First-principles data

the H3PO4-aided aqueous reaction of water with the SiO2 model cluster SiF3-OSiF3 that breaks the Si–O bond (3 further explicit waters, etchant at 1 mol/L, associative path) was studied in r²SCAN-D4/SMD//B3LYP-D4 (remark: this method missed its lab check), where its ΔG of the reactant complex vs. separated reactants (25 °C) equals 22.5 kJ mol⁻¹, its ΔG_TS1 relative to the sum of the isolated reactants (Si–O bond making, T = 25 °C) equals 29.9 kJ mol⁻¹, its free-energy difference at 25 °C (first intermediate, an adduct, minus separated reactants) equals -0.2 kJ mol⁻¹, its free energy of intermediate 2 (an adduct) with respect to the isolated reactants at 25 °C equals -3.3 kJ mol⁻¹, its free energy of the third transition state (Si-O bond breaking with hydrogen transfer) with respect to the isolated reactants at 25 °C equals 8.1 kJ mol⁻¹ and its ΔGPC relative to isolated reactants (T = 25 °C) equals 4.8 kJ mol⁻¹.
Within ωB97M-V/C-PCM//B3LYP-D4, the aqueous cleavage of the Ge-Ge bond of GeH2(GeH3)-GeH3 (a cluster model of germanium) by F⁻ (no further explicit waters, etchant at 1 mol/L, direct path with no adduct) (remark: this method missed its lab check; with so few waters the separated reactants lie too high, so the etchant seems too reactive) is found to have a ΔG of the reactant complex vs. separated reactants (25 °C) of 17.8 kJ mol⁻¹ and a ΔGPC relative to isolated reactants (T = 25 °C) of 55.3 kJ mol⁻¹.
Within ωB97M-V/SMD//B3LYP-D4, the breaking of the Al-Sb bond in a cluster model of AlSb, AlCl2(H2O)-SbH2, on reaction with OH⁻ in the aqueous phase (3 further explicit waters, etchant at 1 mol/L, hydrolysis) (remark: this method missed its lab check; includes the metal's uptake of water; the metal may hold too few waters) is found to have a ΔG of the reactant complex vs. separated reactants (25 °C) of -80.4 kJ mol⁻¹, a ΔG_TS1 vs. separate reactants (Al-Sb breaking, 25 °C) of -59.1 kJ mol⁻¹, a free energy of the intermediate referenced to the isolated reactants, bond broken with no new group other than water on the metal, T = 25 °C of -78.6 kJ mol⁻¹, a ΔG(separated reactants → TS2) at 25 °C (H transfer) of -71.4 kJ mol⁻¹ and a ΔGPC relative to isolated reactants (T = 25 °C) of -152.4 kJ mol⁻¹.
Within PBE0-D3(BJ)/SMD//B3LYP-D4, the Si-N cleavage reaction in the SiN_x wet etch by aqueous H3PO4 (model cluster Si(NH2)3-NH2) (1 further explicit water, etchant at 1 mol/L, associative path) (remark: this method missed its lab check) is found to have a ΔG of the reactant complex vs. separated reactants (25 °C) of -38.9 kJ mol⁻¹, a G(TS1) − G(separated reactants) for Si–O bond formation with H transfer at 25 °C of -13.4 kJ mol⁻¹, a free energy of the adduct intermediate relative to the isolated reactants at 25 °C of -97.8 kJ mol⁻¹, a Gibbs free energy of TS2 (Si–N bond cleavage) relative to the separated reactants at 25 °C of -54.3 kJ mol⁻¹ and a ΔGPC relative to isolated reactants (T = 25 °C) of -134.7 kJ mol⁻¹.
Within ωB97M-V/SMD//B3LYP-D4, the cleavage of the Si–O bond in the Zr silicate model cluster SiF3-OZr(OH)3 by aqueous HF in the presence of H3O⁺ (3 further explicit waters, etchant at 1 mol/L, its parts already together, associative path) (remark: this method missed its lab check; includes the metal's uptake of water; the metal may hold too few waters; forms with a further bridge, which can be much lower, were left out) is found to have a ΔG of the reactant complex vs. separated reactants (25 °C) of -69.6 kJ mol⁻¹, a G(TS1) − G(separated reactants) for Si–F bond formation with H transfer at 25 °C of -57.7 kJ mol⁻¹, a free-energy difference at 25 °C (first intermediate, an adduct, minus separated reactants) of -88.4 kJ mol⁻¹, a ΔG(separated reactants → TS2) at 25 °C (H transfer) of -57.7 kJ mol⁻¹, a free energy of intermediate 2 (an adduct) with respect to the isolated reactants at 25 °C of -70.6 kJ mol⁻¹ and a ΔG‡ for Si-O bond formation via TS3 measured from the separated reactants at 25 °C of -59.3 kJ mol⁻¹.
Within r²SCAN-D4/SMD//B3LYP-D4, the aqueous oxidation of the Si-H bond of SiH2(CH3)-H (a cluster model of hydrogen-rich SiC or SiCO) by HO2⁻ (3 further explicit waters, etchant at 1 mol/L, multistep oxidation) (remark: this method missed its lab check) is found to have a ΔG of the reactant complex vs. separated reactants (25 °C) of 20.0 kJ mol⁻¹, a ΔG_TS1 relative to the sum of the isolated reactants (Si–O bond making, T = 25 °C) of 38.2 kJ mol⁻¹, a free energy of the adduct intermediate relative to the isolated reactants at 25 °C of 30.3 kJ mol⁻¹, a Gibbs free energy of TS2 (H–O formation, Si–H and O–O cleavage, H transfer) relative to the separated reactants at 25 °C of 44.5 kJ mol⁻¹ and a ΔGPC relative to isolated reactants (T = 25 °C) of -424.3 kJ mol⁻¹.
the aqueous-phase Si-O bond breaking of the silylated oxide or low-k film cluster model Si(OH)3-OSi(CH3)3 by H3PO4 (3 further explicit waters, etchant at 1 mol/L, associative path) was studied in r²SCAN-D4/SMD//B3LYP-D4 (remark: this method missed its lab check), where its ΔG of the reactant complex vs. separated reactants (25 °C) equals 6.9 kJ mol⁻¹, its free-energy difference at 25 °C (first intermediate, an adduct, minus separated reactants) equals 55.5 kJ mol⁻¹, its ΔG(separated reactants → TS2) at 25 °C (H transfer) equals 60.2 kJ mol⁻¹, its free energy of intermediate 2 (an adduct) with respect to the isolated reactants at 25 °C equals 50.0 kJ mol⁻¹, its Gibbs free energy of TS3 (H transfer) relative to the separated reactants at 25 °C equals 67.3 kJ mol⁻¹ and its Gibbs energy of the third reaction intermediate (adduct) minus the summed Gibbs energies of the individual reactants at 25 °C equals 68.4 kJ mol⁻¹.
the aqueous cleavage of the Sn-O bond of Sn(OH)3-OSi(OH)3 (a cluster model of a silicate of Sn) by H3PO4 (3 further explicit waters, etchant at 1 mol/L, a path on which the metal first binds the new group) was studied in PBE0-D3(BJ)/SMD//B3LYP-D4 (remark: this method missed its lab check; includes the metal's uptake of water; the metal may hold too few waters; forms with a further bridge, which can be much lower, were left out), where its ΔG of the reactant complex vs. separated reactants (25 °C) equals -37.9 kJ mol⁻¹, its G(TS1) − G(separated reactants) for Sn–O bond formation with H transfer at 25 °C equals -12.5 kJ mol⁻¹ and its ΔGPC relative to isolated reactants (T = 25 °C) equals -58.5 kJ mol⁻¹.